Calculated properties

Within RPBE on rescaled rev-vdW-DF2 geometries, one Ga atom filling a single Mo vacancy 5.0 Å beneath the Si-terminated (112) facet of tetragonal-phase MoSi2 (remark: the same calculation in rev-vdW-DF2 missed its lab check on pure metals) is found to have a substitutional impurity formation energy (μ_Ga set by gaseous GaH3 minus 3/2 H2, μ_Mo by bulk solid Mo) of 2.49 eV. Sn in place of one Mo atom 2.5 Å below the Mo(111) surface was studied in r2SCAN+rVV10 on rescaled rev-vdW-DF2 geometries (remark: the same calculation in rev-vdW-DF2 missed its lab check on pure metals), where its formation energy of substitutional Sn on the Mo site (relative to bulk solid α-Sn and Mo) equals 1.19 eV and its seg. energy (ref. like site at depth 5.2 Å, negative favors this site) equals 0.18 eV.